Simulation summary

compound, space group, system, method, remark, result
gas-phase silylation Mo((CH3)3CN)2(N(CH3)2)2 + Si2H6 → Mo((CH3)3CN)2(N(CH3)2)(SiH3) + SiH3N(CH3)2, -, -, ωB97X-D3(BJ), -, change in entropy from reactants to products at 298 K and 1 bar 16.7 J/(mol K); ΔZPE_rxn 5.5 kJ/mol
isolated Fe⁰–Lu⁰ atom pair, -, "lowest electronic state found, relative to the separate atoms", scalar-relativistic r2SCAN, not checked against measurements, interatomic potential energy U(r) at r = 0.7 Å 650.6 eV; interatomic potential energy U(r) at r = 0.8 Å 357.7 eV; interatomic potential energy U(r) at r = 0.9 Å 201.6 eV; interatomic potential energy U(r) at r = 1 Å 116.4 eV; interatomic potential energy U(r) at r = 1.1 Å 67.81 eV; interatomic potential energy U(r) at r = 1.2 Å 39.09 eV
reaction Ta((CH3)3CNH)(NH)* + H* → Ta(NH)* + (CH3)3CNH2* on N-terminated ε-TaN(10-11), -, -, harmonic transition-state theory on RPBE//rev-vdW-DF2, "the saddle is only one stage's, and another may be higher; DFT didn't follow the whole path", "log10 k_fwd (s⁻¹ per site, unit coverages) at 200 °C -12.2; log10 k_fwd (s⁻¹ per site, unit coverages) at 300 °C -7.6; log10 k_fwd (s⁻¹ per site, unit coverages) at 400 °C -4.4; 300 °C reverse rate constant per site at unit coverages, log10(k/s⁻¹) 1.6"
"the third transition state in the aqueous cleavage of the Sn-O bond of Sn(OH)3-OZn(OH)(H2O)2 (a cluster model of an oxide of In, Ga, Zn or Sn, such as IGZO or ITO) by HF with H3O⁺", -, "3 further explicit waters, etchant at 1 mol/L, its parts already together, a path on which the metal first binds the new group; at this point: Sn-O breaks", ωB97M-V/SMD//B3LYP-D4, -, Wiberg bond order between the central Sn and the leaving O 0.04; central Sn atomic charge (IAO) 2.00 e; charge of the departing O atom in the intrinsic atomic orbital basis -0.82 e
Al, No. 225, "brittle cleavage along a (111) sheet of Mo solutes occupying Al lattice sites, 3.63 Mo per nm² or 1 per 4 primitive cells of the plane, neutral cell, cut between atomic planes 2.30 Å apart", PBEsol on rescaled r2SCAN geometries, the same calculation in r2SCAN missed its lab check, "change in relaxed work of separation per Mo atom (bulk-to-surface segregation energy, negative if embrittling) 0.57 eV; relaxed (W_sep − W_sep,pure)/W_sep,pure 16.8 %"
gadolinium- and germanium-doped Pca2_1 Hf0.5Zr0.5O2 with the two dopants on 6.25% and 3.12% of the cation sites respectively and 1.56% of the O sites vacant for charge compensation, -, "stress-free, one quasi-random Zr15Hf14Gd2GeO63 cell, uniform polarization reversal with oxygen crossing the cation planes, through Pbcm", r2SCAN+rVV10, this method missed its lab check; real films switch at far lower fields, "E_c (intrinsic, max. path slope, forward) 19.9 MV/cm; intrinsic coercive field from max. dE/dP along the path, backward switching 17.9 MV/cm"
V_O in amorphous In-Ga-Zn-O (In:Ga:Zn = 5:1:3 at. ratio), -, "mean over sites, Fermi level at the conduction band minimum, against ½O2", HISS, "a learned potential made the glass; not checked against measurements; some of its traps are shallow in r2SCAN, and may ionise in a larger cell", E_f (q = 0) 3.87 eV
surface decomposition of CO2* to CO* + O* on the Al termination of θ-CuAl2(001), -, -, harmonic transition-state theory on optB88-vdW//rev-vdW-DF2, the same calculation in rev-vdW-DF2 missed its lab check on barriers; the surface itself rearranges; the saddle is mainly another motion than the bond's breaking, "log10 k_f(200 °C) in s⁻¹ 8.5; log10 k_f(300 °C) in s⁻¹ 9.3; log10 k_f(400 °C) in s⁻¹ 9.8; 300 °C reverse rate constant per site at unit coverages, log10(k/s⁻¹) 1.7; base-10 logarithm of the reactive sticking coefficient at 300 °C 0.0"
W, Im-3m, "interstitial Br, most stable site, Br next to 5 W, host W displaced off the lattice sites, Br taken from Br2 gas", r2SCAN+rVV10 on rescaled r2SCAN geometries, "not checked against measurements; the small cell strains the interstitial, raising its energy", solution energy without ZPE correction 11.40 eV; zero-point-corrected dissolution energy (zero-point term from r²SCAN) 11.44 eV
surface-hydroxylated m-HfO2(-111) (2.3 OH_t and 2.3 OH_br per nm²), -, "surface Hf atom (bonded to 6 O, and to F of the adsorbate; 1.5 Å below the adsorbate-free surface's top heavy atom; one of 3 alike) beside the adsorbed product of the step O-H* + MoF6 → O-MoF5* + HF, coverage 0.76 per nm²", r2SCAN ΔSCF on r2SCAN+rVV10 geometries, "its lab check passed, but had no case like this; its calibration, in a metal, may not carry over; the product may have lower forms; less sure for a transition metal in a compound", binding energy E_b of the hafnium 4f7/2 level with respect to the vacuum level of the surface without adsorbates (calibrated to one measured line) 21.67 eV
InGaZnO4 in the amorphous phase, -, "Ga atom (bonded to 4 O; 3.94 Å from the defect) at an O vacancy holding one H (charge +1; as H on metal; the missing O was bonded to 2 In and 1 Zn; nearest metals In at 2.1 Å, In at 2.1 Å, Zn at 2.3 Å, Ga at 2.9 Å and Zn at 3.1 Å)", DFT-r2SCAN, such values missed their lab check; a learned potential made the glass; the structure isn't a minimum in HSE06, ⁷¹Ga C_Q 12.9 MHz; η (EFG) 0.89
"slab model of the orthorhombic Pca21 Hf0.5Zr0.5O2 (101) surface (free-standing, 4 cation layers)", -, "polar axis c, Hf and Zr in alternate planes, with 1 × (OH⁻ added on the positive face and H⁺ added on the negative face) per 37 Å² cell", one-shot HSE06 on r2SCAN+rVV10 orbitals and geometries, not checked against measurements; sensitive to the arrangement of H; the k-mesh can miss a band edge, ionization potential (IP) on the positive-polarization side 6.84 eV; ionization energy of the negative polar surface 7.05 eV; EA (positive polar face) 1.36 eV; electron affinity of the negative polar surface 1.57 eV; theoretical electronic band gap (counting any surface states) 5.47 eV
Σ3 (331)/(5 5 11)[1-10] asymmetric tilt grain boundary in fcc Cu, -, -, LAK + Landauer transport, the same calculation in r2SCAN missed its lab check, "specific resistance 0.0989 fΩ m²; average electron reflection coefficient, incident from the (331) grain 11.3 %; average electron reflection coefficient, incident from the (5 5 11) grain 9.06 %; Landauer conductance per unit area 1.026 ×10¹⁵ S/m²"
GaN(0001) with adsorbed H, -, "reaction H* + H* → H2(g) (recombinative desorption) at two neighbouring top atoms (Sc-H and Ga-H), H on three top atoms in four, 1.05 nm² cell", r2SCAN+rVV10, this method missed its lab check on barriers, "activation energy 1.04 eV; reverse activation energy from the adsorbed products 0.25 eV; ΔE‡_overall, largest rise from any state to a subsequent one, desorption step included 1.07 eV"
bare TiN(100), -, "tetrakis(dimethylamido)molybdenum adsorbed on a full inhibitor layer of aniline (bound by aniline → C6H6N* + ½ H2; 4.5 per nm²), 1.78 nm² cell", transition-state theory on optB88-vdW//r2SCAN+rVV10, not checked against measurements; its electronic state is in doubt; with estimated vibrations, log10 k_des (k_des in s⁻¹) for desorption of the intact molecule at 150 °C 9.6; log10 k_des (k_des in s⁻¹) for desorption of the intact molecule at 250 °C 11.3; log10 k_des (k_des in s⁻¹) for desorption of the intact molecule at 350 °C 12.5
4H-SiC, P63mc, "O on C's site next to a vacancy of Si, on the hexagonal site of C and the quasi-cubic site of Si, net spin 2 μB at charge 0 and 1 μB at charge -1", DFT-HSE06, -, configuration coordinate displacement ΔQ for the 0/-1 transition 0.72 amu^½ Å; maximum atomic displacement between charge states 0 and -1 0.05 angstrom
pair of Ru(0001) electrodes separated by amorphous HfO2, -, Hf atom (bonded to 6 O at 2.01 to 2.23 Å; 3.1 Å into the amorphous HfO2 from the electrode's outer plane) in a stack, PBEsol ΔSCF on r2SCAN geometries, "atoms' shifts narrowly missed their lab check; one small model of the interface; the stack has a lower, rebuilt form; the oxide's binding energies are probably too high", "Hf 4f core-level shift relative to the free HfF4 molecule (solid BE from E_F, molecular BE from E_vac) -8.99 eV"
bare Co(0001), -, "C atom (in C4H4S; bonded to H and 2 C, and to Co of the surface; C-C 1.41 to 1.45 Å, C-surface Co 2.06 Å) of reacted thiophene (rearranged), coverage 1.19 per nm²", RPBE ΔSCF on r2SCAN+rVV10 geometries, "its lab check passed, but had no case like this; other products may be lower", C 1s core-level binding energy relative to E_F (calibrated against one experimental peak) 284.10 eV
a-Ga-Zn-O (cation ratio Ga:Zn = 2:1), -, "O atom (bonded to 2 Ga and 1 Zn; 3.90 Å from the defect) at an O vacancy holding one H (charge +1; as H on metal; the missing O was bonded to 3 Ga; nearest metals Ga at 1.8 Å, Ga at 2.0 Å, Ga at 2.3 Å, Ga at 3.3 Å and Zn at 3.4 Å)", DFT-r2SCAN, "not checked against measurements; a learned potential made the glass; without the cell's charged background, about 0.2 eV higher per unit of positive charge; with the core hole its sign may differ", "initial-state O 1s core-level binding energy shift relative to the O average in the defect-free film 0.18 eV; O 1s BE shift (initial state only, same atom, defective minus pristine) 0.06 eV"
amorphous SiO2 with 4.1 OH per nm², -, "reaction OH* + aniline → NHPh* + H2O, 1.45 nm² cell", HSE06-D3(BJ)//r2SCAN+rVV10, not checked against measurements; one patch of a glass that a learned potential made; the gaseous product is hardly bound there; the slab has a lower form, ΔE_r for forming the adsorbed products from the non-interacting reactants 0.52 eV
diamond cubic Si, -, "Sb-N pair (Sb_Si–N_i), charge +2, atom: N with 3 Si at 1.70 to 1.79 Å, part of the defect", PBEsol ΔSCF on r2SCAN geometries, such values missed their lab check; one k-point can split like atoms by about 0.3 eV, ΔE_B(N 1s) relative to N_Si (q = -1) 0.83 eV
a free-standing (110) film of 7 cation layers cut from rock salt (Fm-3m) MgO, -, bare, HSE06 on r2SCAN+rVV10 geometries, this method missed its lab check; the k-mesh can miss a band edge, "IP (bulk VBM, average of both sides) 6.46 eV"
gas-phase reaction e + NbO2 → NbO + O⁺ + 2e, -, -, r2SCAN-D4//ωB97X-D3(BJ), not checked against measurements, thermochemical onset at 0 K 20.32 eV
Rh(acac) adsorbed on Rh(111) precovered with 2.5 I per nm², -, "1.57 nm² cell, acac: acetylacetonate", optB88-vdW//rev-vdW-DF2, the same calculation in rev-vdW-DF2 missed its lab check on clean surfaces; the clean surface's cell may differ in width, ΔE_ads relative to the clean surface (positive = weaker adsorption) -0.21 eV
TaSi2, No. 180, "vacancy-assisted Ni migration, on Si's site, paired with a vacancy of Si", optB86b-vdW on r2SCAN geometries, not checked against measurements, binding energy of the solute–vacancy pair (positive values mean binding) -0.14 eV
reaction MoFCl3(g) + e⁻ → MoCl3(g) + F⁻(g), -, -, ωB97M-V//ωB97X-D3(BJ), not checked against measurements, thermochemical onset at 0 K 1.24 eV
the gas-phase dissociative electron attachment e⁻ + InFI2 → InFI⁻ + I, -, -, r2SCAN-D4//ωB97X-D3(BJ), not checked against measurements, thermochemical onset at 0 K -0.61 eV
elementary step BCl(ads) + H(ads) → HCl(ads) + B(ads) on Mo(110), -, -, optB88-vdW//rev-vdW-DF2, not checked against measurements, reaction energy with each species adsorbed separately 1.78 eV
SiCl3N(C(CH3)(NCH(CH3)2))(CH(CH3)2) on a CoSi(100) surface with Co and Si atoms in its terminating layer, -, -, optB88-vdW//rev-vdW-DF2, "the same calculation in rev-vdW-DF2 missed its lab check; a lower, chelated state may have been missed", "adsorbate binding energy (negative = attractive) -1.06 eV; formation energy relative to CH4(g), NH3(g), SiH4(g), HCl(g) and H2(g) 2.47 eV"
short-circuited Pt(111)/wurtzite AlN(0001)/Pt(111) capacitor, -, "8 cation planes thick, fcc Pt strained to fit the film, abrupt single-domain model", HSE06 band edges on the r2SCAN+rVV10 line-up, this method missed its lab check; an electrode reconstructed, electron barrier height for polarization directed away from the interface 3.57 eV; electron barrier height for polarization directed toward the interface 3.56 eV; Schottky barrier for holes Φ_Bp (P away from the contact) 2.09 eV; hole SBH at the interface on the head side of the polarization vector 2.10 eV
amorphous In-Ga oxide (In:Ga = 3:1), -, "H atom (neighbours Ga at 1.53 Å (which has 3 O); nearest O at 2.42 and 2.52 Å) at an O vacancy holding two H (charge 0; as two H on metals; the missing O was bonded to 1 In and 2 Ga; nearest metals Ga at 1.8 Å, In at 2.2 Å, Ga at 2.5 Å, Ga at 2.9 Å and Ga at 3.5 Å)", LAK on r2SCAN geometries, "such values missed their lab check, which had only other elements; a learned potential made the glass", NQCC C_Q for ²H 0.082 MHz; η (EFG) 0.08
"Al2O3 (amorphous, bare surface)", -, "surface O atom (bonded to H and 2 Al; level with the adsorbate-free surface's top heavy atom) beside reacted HCl (split into Cl (on Al) and H (on O)), coverage 0.90 per nm²", PBEsol ΔSCF on r2SCAN+rVV10 geometries, "its lab check passed, but had no case like this; one small patch, and a learned potential made the glass; other products may be lower", binding energy E_b of the oxygen 1s level with respect to the vacuum level of the surface without adsorbates (calibrated to one measured line) 538.98 eV; O 1s binding energy shift relative to the substrate peak 2.09 eV